CsSnI3 (space group Pmmm) was studied in HSE06 hybrid DFT, where its theoretical direct band gap equals 1.97 eV.
LaAlH6 (space group R-3) was studied in r2SCAN meta-GGA, where its theoretical direct band gap equals 3.57 eV.